DFT results

interstitial F in amorphous InGaZnO4 of low density (5.24 g/cm³), at a site where it rests at charge -1 as a fluoride ion, with F bonded to Zn at 2.13 Å, Zn at 2.17 Å, In at 2.28 Å, Fermi level at the conduction band minimum, against ½F2 by HSE06 hybrid DFT (remark: a learned potential made the glass; not checked against measurements; one site in one model) -> formation energy (charge -1) -3.10 eV